DFT results

* RuNi [R-3m], +1% biaxial strain in the (0001) plane: SevenNet-0 (machine-learned potential) strain energy 3.637 meV atom⁻¹, mean biaxial stress (tension positive) 4.572 GPa
* Al3AsSb2 [P3m1]: PET-OMat-S (machine-learned potential) average volume per atom 27.9 Å³ per atom
* Nb2Mo2CN3 [P3m1]: SCAN (remark: doubtful: it includes the strain energy of another functional's geometry) E_form -0.72 eV atom⁻¹
* Ti2WNiSi4 [Pm], +2.4% biaxial strain in the (001) plane: PBEsol maximum first-shell W–neighbour separation r_max 3.271 Å, lattice strain perpendicular to the (001) planes -2.941 %
* KLaO6Zr2 [I-42m], biaxially strained by +4.5% in the (100) plane: PBE0@PBE theoretical band gap 6.17 eV
* AgBaGeLiSe4 [I-4], uniaxial [001] strain of +1%: PBEsol (remark: without LO-TO splitting) highest-frequency Γ mode without LO–TO splitting 322 cm-1
* LuTiGe [P4/nmm]: MACE-MPA-0 (machine-learned potential) average volume per atom 19.8 Å³ per atom
* cubic O3SnSr [Pm-3m], uniaxial [001] strain of +1%: PET-MAD-S 1.6+D3(BJ) (machine-learned potential) strain energy 1.203 meV atom⁻¹, tension-positive uniaxial stress 2.858 GPa
* HfN [P6_3/mmc], uniaxial [0001] strain of +1.2%: PBEsol D(E) averaged from about 0.2 eV below to about 0.2 eV above EF 0.269 states/eV per atom, strain energy 2.564 meV atom⁻¹, tension-positive uniaxial stress 6.184 GPa
* HfSSe3Sn [P3m1], biaxially strained by -1% in the (0001) plane: r²SCAN+D3(BJ) theoretical direct gap Eg,dir 1.611 eV
* AlN2Sc [P4/mmm]: MACE-MPA-0 (machine-learned potential) second-order elastic constant C44 177.9 GPa, VRH Poisson's ratio 0.223, vL (polycrystal) 10.28 km s⁻¹, transverse wave speed cT in a polycrystalline solid 6.135 km s⁻¹, Debye temperature from elastic constants 931.0 K
* TaSnS2Se2 [C2/m]: PBE+D3(BJ) average volume per atom 22.9 Å³ per atom
* O8RuTiW2 [Pm], biaxially strained by +1.5% in the (001) plane: PBE average volume per atom 11.2 Å³ per atom
* MnFeNi2 [Pmmm]: PW91 magnetic moment per atom 1.91 μB/atom
* Ge2NbSc [Amm2]: PBE E_form -0.40 eV atom⁻¹
* F4MgZn [I4_1/amd]: PET-MAD-S 1.6 (machine-learned potential) average volume per atom 10.2 Å³ per atom